| Formula | Space group | Case | Functional | net magnetic moment μ [μB/atom] |
|---|---|---|---|---|
| CoLa2MgO6 | R-3, #148 | - | SOGGA11 | 0.10 |
| β-O3Pu2 | - | +1.2% uniaxial strain along [11-20] | PBEsol | 2.00 |
| Cd2Fe3Ga | P4/mmm, #123 | - | HSE06 | 1.41 |
| BaIrO4Rb2 | I-4m2, #119 | on the lattice of K2BaIrO4 | optPBE-vdW | 0.00 |